DFT results

bare W(110), reaction AlCl3 → AlCl2* + Cl* (dissociative adsorption), 1.13 nm² cell
functional: r2SCAN+rVV10
QTAIM (Bader) charge of the reacting Al atom at the transition state: 1.92 e
QTAIM (Bader) charge of the reacting Cl atom at the transition state: -0.75 e